Calculated properties

crystal, case, theory, remark, "energy change on adding nitrogen to the stoichiometric interface from N2 at 0 K, no correction applied [eV per N added]"
short-circuited Pt(111)/wurtzite AlN(0001)/Pt(111) capacitor, "8 cation planes thick, fcc Pt strained to fit the film, abrupt single-domain model, with 1/3 N added for each outermost cation at its top interface, polarized away from the top interface", PBEsol on r2SCAN+rVV10 geometries, not checked against measurements; an electrode reconstructed; an electrode reconstructed in the reference capacitor; includes any change in the interface's reconstruction, 0.88
a shorted capacitor of polar (Pca21) ZrO2 (001) between W(110) electrodes, "8 cation planes thick, bcc W strained to fit the film, abrupt single-domain model, polarization counted from cubic fluorite, with 1/2 N added for each outermost cation at its top interface, polarized toward the top interface", LDA on r2SCAN+rVV10 geometries, not checked against measurements; includes any change in the interface's reconstruction, -2.53